Simulation summary

r2SCAN gives PtCu₅ intermetallic (C2/m, no. 12) a calculated band gap of 0.00 eV.

PBE+D3(BJ) predicts that a free-standing 2D crystal of In₂GaSe₂S (Cm, no. 8) (thickness 1 layer) (remark: doubtful) has an electron affinity of 4.23 eV.

PET-OMat-S (machine-learned potential) gives a (100)-oriented TaAsP surface (C2/m, no. 12) (d_slab = 15.9 Å) a surface energy of 1.30 J/m2.

PBEsol predicts that the (11-20) surface of MgGeN2 (P3m1) (8.0 Å film) has a surface energy of 1.23 J/m2.